Computed values

compound & system & method & remark & permeation activation energy E$_{P}$ per atom relative to O$_{2}$ gas in its triplet state [eV] \\
\hline
added oxygen atom in amorphous W$_{2}$N & single cell, highest saddle of the easiest percolating path, local environment W(1.92), W(1.94), W(2.19), W(2.23) Å, no ZPE & PBEsol on rescaled r²SCAN geometries & not checked against measurements; a cell of the glass isn't fully settled; the settled glass's own saddles weren't calculated, which makes the barrier unsure; for H in metallic glasses such barriers are mostly above the measured ones; a learned potential made the glass & -0.07 \\